We ran revTPSS on NbSiO₄ (I4₁md, tetragonal) (fixed SiGeO₄ cell) (remark: doubtful: a missing or small moment may come from starting with too little spin, or none) and found that its DOS within ~0.4 eV of EF is 0.329 states/eV per atom. We ran r2SCAN on Zr₁₀CrSb₅ (I422, tetragonal) (+2% [110] uniaxial strain) and found that its DOS within ~0.4 eV of EF is 0.746 states/eV per atom. When NiAu (P4/mmm, tetragonal) (antiferromagnetic order between adjacent (100) planes) is calculated with PBE (remark: doubtful), the DOS within ~0.4 eV of EF is 1.129 states/eV per atom. When TaC (P3m1, trigonal) is calculated with RPBE, the DOS within ~0.4 eV of EF is 0.394 states/eV per atom. When BiTiO3 (R3m) is calculated with r2SCAN, the DOS within ~0.4 eV of EF is 0.555 states/eV per atom. When Pt₂S₂SeTe (C2/m, monoclinic) (-1% [010] uniaxial strain) is calculated with rev-vdW-DF2, the DOS within ~0.4 eV of EF is 0.276 states/eV per atom, the E_strain is 0.769 meV atom⁻¹ and the σ (uniaxial, tension positive) is -1.139 GPa. When CuAu-I-type PtMn (sheared by +1.5% between the [100] and [001] axes) is calculated with PBE, the DOS within ~0.4 eV of EF is 0.546 states/eV per atom, the max. atomic spin moment ms is 3.520 μ_B, the E_strain is 1.189 meV atom⁻¹ and the shear stress is 1.753 GPa. When unstrained PtMn (P4/mmm) is measured, the ordered moment is 4.3 μB (for Mn, atomically ordered). We ran r2SCAN on In3Al3N4P2 (P3m1) (at 3 GPa) and found that its DOS within ~0.4 eV of EF is 0.065 states/eV per atom. When TaHfC₂ (P6̄m2, hexagonal) is calculated with r2SCAN, the DOS within ~0.4 eV of EF is 0.339 states/eV per atom. When Hf₂Zr₃Ti₃N₈ (P2/m, monoclinic) (-4.5% biaxial strain in (001), no Poisson relaxation) is calculated with PBEsol, the DOS within ~0.4 eV of EF is 0.307 states/eV per atom, the E_strain is 116.4 meV atom⁻¹ and the average in-plane stress (tensile positive) is -43.49 GPa. We ran LDA on HfTa₂TiO₈ (Pm, monoclinic) (at p = 8 GPa) and found that its DOS within ~0.4 eV of EF is 0.464 states/eV per atom, its spin polarization near EF is 15.40 % and its max. atomic spin moment ms is 0.262 μ_B. When HfZrCr₄N₆ (P3m1, trigonal) is calculated with RPBE, the DOS within ~0.4 eV of EF is 0.358 states/eV per atom, the spin polarization near EF is 12.37 % and the max. atomic spin moment ms is 2.667 μ_B. We ran PBE on GaSiGe₂ (P1, triclinic) (P1 atomic arrangement with 62% mixed pairs) (remark: doubtful) and found that its DOS within ~0.4 eV of EF is 0.339 states/eV per atom. We ran PBEsol on TaNbC₂ (Cm, monoclinic) and found that its DOS within ~0.4 eV of EF is 0.335 states/eV per atom. We ran r2SCAN on FeCoO₂ (P3̄m1, trigonal) and found that its DOS within ~0.4 eV of EF is 0.772 states/eV per atom, its spin polarization near EF is -96.42 % and its max. atomic spin moment ms is 3.752 μ_B. When Zr₂HfCN₂ (P3m1, trigonal) (fixed Ti₂HfCN₂ cell) is calculated with PBE, the DOS within ~0.4 eV of EF is 0.250 states/eV per atom.